Computed values

Compound & Space group & Functional & Volume [Å³/atom] \\
\hline
Au1 Rh7 & Fm-3m & GFN1-xTB (tight binding) & 14.7 \\